(101) surface of α-cristobalite SiO2 with 4.9 Q³ silanols/nm², loss peak (mostly the O-H stretch of weakly hydrogen-bonded OH bonded to Hf) in the infrared difference spectrum (after less before, reacting groups only, field normal to the surface, 20 cm-1 line width) of the step O-Hf(C5H5)(OH)2* + H2O → O-Hf(OH)3* + CpH (earlier: HfCp(NMe2)3 binds at O-H and loses NMe2 as HNMe2, then H2O replaces the grafted group's NMe2 with OH, releasing HNMe2 (twice)), lateral cell size 1.6 nm² / r²SCAN+rVV10 (remark: not checked against measurements; the product may have lower forms) / per-cell reduction in infrared intensity IIR, from peak height as a single-line equivalent 32 km/mol